First-principles data

| crystal | symmetry | system | theory | EA [eV] |
|---|---|---|---|---|
| RbInPo | Cmcm | (001)-oriented surface, 13.8-Å-thick slab | TM | 2.89 |
| Cu2MnSiS4 | I-42m | (100)-oriented surface, 5.3-Å-thick slab | r2SCAN | 3.69 |